r2SCAN meta-GGA run on ordered Mg₁.₅Zn₃.₅Al (space group R3̄m) finished: CIE L* = 90, a* value = 1, CIELAB b* (+ yellow, − blue) = -1, CIELAB chroma C* = 1